GaSb [F-43m], in tension along [111], other stresses relaxed; r2SCAN (remark: past the first instability in r2SCAN); separation of the gallium–antimony neighbours most extended by the load at 15% applied tensile strain 3.015 Å; separation of the gallium–antimony neighbours most extended by the load at 16% applied tensile strain 3.055 Å; separation of the gallium–antimony neighbours most extended by the load at 17.5% applied tensile strain 3.119 Å; separation of the gallium–antimony neighbours most extended by the load at 20% applied tensile strain 3.246 Å